First-principles data

* AlSc3O (space group Pmmm): optB88-vdW N(E) within ~0.2 eV of E_F 0.602 states/eV per atom
* Sc3As2S (space group P-3m1): RPA@r2SCAN (remark: doubtful: it includes the strain energy of another functional's geometry) ΔE_f -1.70 eV/atom
* ZnCaAsH (space group R-3m): HSE06 hybrid DFT calculated minimum direct band gap 2.752 eV
* In2Ga2Sb3As (space group P3m1), -3% biaxial strain in the (0001) plane: r2SCAN meta-GGA lattice constant a 4.265 Å, unit cell dimension c 14.77 Å, density 5.775 g/cm3, ⟨d_NN⟩ 2.632 Å, distance from antimony to the closest atom in its first coordination shell 2.628 Å, longest Sb bond length in the first coordination shell 2.819 Å
* ZrHgCu2Se2Te2 (space group Fmm2): PET-OMAD-S (machine-learned potential) ΔE_f -0.35 eV/atom
* ordered CaCuAs0.5Sb0.5 (space group P-6m2): HSE06 hybrid DFT mean atomic volume 21.9 Å³/atom
* PoO2 (space group Fm-3m), +2% biaxial strain in the (001) plane: r2SCAN meta-GGA calculated energy gap 1.70 eV
* PtNiBr6 (space group R-3): r2SCAN meta-GGA (remark: not the ground state) mean atomic volume 24.9 Å³/atom